Computed values

Cs2UO4 (cesium uranate) (Pbam) was studied in r²SCAN+rVV10, where its shear modulus equals 21 GPa and its tensile modulus equals 55 GPa.
Al2Yb3Si3O12 (Ia-3d) was studied in r²SCAN, where its shear modulus equals 101 GPa and its tensile modulus equals 252 GPa.
YMnBi2 (P4/nmm) was studied in r²SCAN, where its shear modulus equals 34 GPa and its tensile modulus equals 85 GPa.
Ni2RuSi6 (P-3m1) was studied in r²SCAN, where its shear modulus equals 59 GPa and its tensile modulus equals 158 GPa.
KBa4CaB3O9Te (I4/mcm) was studied in r²SCAN, where its shear modulus equals 17 GPa and its tensile modulus equals 47 GPa.
PtSbAs (Pnma) was studied in LDA, where its shear modulus equals 38 GPa and its tensile modulus equals 100 GPa.
Within r²SCAN, Bi2MgO5 (Pbca) is found to have a shear modulus of 47 GPa and a tensile modulus of 123 GPa.
barium bismuth telluride (Ba5Bi2Te2) (R3) was studied in r²SCAN+rVV10, where its shear modulus equals 18 GPa and its tensile modulus equals 44 GPa.
Within r²SCAN, KIrGe (P4/nmm) is found to have a shear modulus of 21 GPa and a tensile modulus of 51 GPa.
AlHgMgCuTe4 (I-4) was studied in r²SCAN, where its shear modulus equals 19 GPa and its tensile modulus equals 50 GPa.
V2O5 (vanadium pentoxide) (P4/n) was studied in r²SCAN, where its shear modulus equals 31 GPa and its tensile modulus equals 69 GPa.
NiAlO5As (C2/c) was studied in r²SCAN+U, where its shear modulus equals 85 GPa and its tensile modulus equals 212 GPa.
Within r²SCAN, Al12Ba7NaKO24Te (R3m) is found to have a shear modulus of 39 GPa and a tensile modulus of 99 GPa.
Mg5SeS4 (R-3m) was studied in r²SCAN+rVV10, where its shear modulus equals 48 GPa and its tensile modulus equals 120 GPa.
Within r²SCAN+U, VP2O7 (I212121) is found to have a shear modulus of 40 GPa and a tensile modulus of 94 GPa.
K3Na9BiNb3O16 (R3m) was studied in r²SCAN, where its shear modulus equals 17 GPa and its tensile modulus equals 46 GPa.
La5RuS4 (I4/m) was studied in r²SCAN, where its shear modulus equals 33 GPa and its tensile modulus equals 85 GPa.
HfFe6Sn6 intermetallic (P6/mmm) was studied in r²SCAN, where its shear modulus equals 65 GPa and its tensile modulus equals 164 GPa.
titanium aluminum germanide (Ti2Al5Ge) (P-4m2) was studied in r²SCAN, where its shear modulus equals 99 GPa and its tensile modulus equals 232 GPa.
CsNbTeO6 (P4122) was studied in r²SCAN, where its shear modulus equals 91 GPa and its tensile modulus equals 221 GPa.
Within r²SCAN, Nd2Sc13Hf15N30 (C2/m) is found to have a shear modulus of 174 GPa and a tensile modulus of 419 GPa.
LiPtBi (P63/mmc) was studied in r²SCAN+rVV10, where its shear modulus equals 13 GPa and its tensile modulus equals 36 GPa.
Within r²SCAN+rVV10, MoTe2O7 (P-1) is found to have a shear modulus of 31 GPa and a tensile modulus of 75 GPa.
TiFe24Zn7 intermetallic (Cm) was studied in r²SCAN, where its shear modulus equals 51 GPa and its tensile modulus equals 138 GPa.
Within r²SCAN+rVV10, CaHg2Cd2O4(OH)Cl (C2/m) is found to have a shear modulus of 14 GPa and a tensile modulus of 37 GPa.
Mg3Se2S (P63/mmc) was studied in r²SCAN, where its shear modulus equals 40 GPa and its tensile modulus equals 101 GPa.
nickel platinum oxide (Ni4PtO6) (Fddd) was studied in r²SCAN+U, where its shear modulus equals 80 GPa and its tensile modulus equals 209 GPa.
Within r²SCAN, bismuth gallium tungsten oxide (BiGaWO6) (P31c) is found to have a shear modulus of 52 GPa and a tensile modulus of 130 GPa.
cesium scandium gold antimonide (CsScAu2Sb2) (P63/mmc) was studied in r²SCAN, where its shear modulus equals 13 GPa and its tensile modulus equals 37 GPa.
KPt5 intermetallic (P6/mmm) was studied in r²SCAN, where its shear modulus equals 72 GPa and its tensile modulus equals 187 GPa.
Ti5HfC4N2 (P3m1) was studied in r²SCAN, where its shear modulus equals 206 GPa and its tensile modulus equals 491 GPa.
Within r²SCAN, strontium thorium tin carbide (Sr2Th3Sn3C) (P63/mcm) is found to have a shear modulus of 40 GPa and a tensile modulus of 98 GPa.